Simulation summary

interstitial C at the Σ5 (310)[001] symmetric tilt grain boundary in L12 Al3Sc (0.95 solute atoms per nm²) was studied in DFT-PBEsol (remark: not checked against measurements), where its ΔE_seg, most stable site, referenced to the like site in bulk Al₃Sc (negative for binding) equals -0.82 eV.